Simulation summary

NbTcGa2Al8 [P312]
functional: r²SCAN
volume: 15.3 Å³ per atom

BiBa4Sb3O12 [R-3, #148]
functional: r²SCAN
volume: 15.5 Å³ per atom